Calculated properties

SrCl<sub>2</sub> in Pnnm, No. 58, (100) surface plane, 9.9 Å film / DFT-PBEsol / γ<sub>surf</sub>: 0.26 J/m2
zinc-blende GaP in F-43m, (110) surface, 17.5 Å film / revPBE / γ<sub>surf</sub>: 0.65 J/m2 [observed: surface energy 1.9 J/m² (zinc-blende, (110) face)]
GeSiO4 in Cmmm, (010) surface, 12.3 Å film / DFT-r2SCAN / γ<sub>surf</sub>: 1.23 J/m2
TaW in Cmmm, (100) surface, 4.8 Å film / MACE-MPA-0 (machine-learned potential) / γ<sub>surf</sub>: 3.46 J/m2
PtNiSi<sub>2</sub> in Pmn2<sub>1</sub>, No. 31, (010) surface plane, 10.8 Å film / PW91 (remark: doubtful: it includes the strain energy of another functional's geometry) / γ<sub>surf</sub>: 1.68 J/m2
CuCrS<sub>2</sub> in R3m, No. 160, (11-20) surface plane, 5.2 Å film / SCAN (remark: doubtful: it includes the strain energy of another functional's geometry) / γ<sub>surf</sub>: 0.87 J/m2
NbAs in I41md, (100) surface, 6.9 Å film / rev-vdW-DF2 (remark: doubtful: it includes the strain energy of another functional's geometry) / γ<sub>surf</sub>: 2.39 J/m2
wurtzite AlN in P6<sub>3</sub>mc, No. 186, (10-10) surface plane, 10.8 Å film / MEAM (force field) / γ<sub>surf</sub>: 1.61 J/m2
PbSiGe<sub>2</sub> in P3m1, No. 156, (11-20) surface plane, 8.3 Å film / PET-OMAD-S (machine-learned potential) / γ<sub>surf</sub>: 0.73 J/m2
chalcostibite CuSbS2 in Pnma, (100) surface, 6.0 Å film / LDA+U (remark: doubtful: it includes the strain energy of another functional's geometry) / γ<sub>surf</sub>: 0.57 J/m2
Mn<sub>2</sub>IrGe in F-43m, No. 216, (110) surface plane, 4.1 Å film / DFT-PBEsol / γ<sub>surf</sub>: 1.93 J/m2
Rb<sub>2</sub>PdAgF<sub>6</sub> in I4/mmm, No. 139, (100) surface plane, 6.1 Å film / PET-MAD-S 1.6 (machine-learned potential) / γ<sub>surf</sub>: 0.45 J/m2